Simulation summary

Within SevenNet-l3i5 (machine-learned potential), Ti2Nb2MoNi (P4mm) is found to have a bulk elastic modulus of 158 GPa.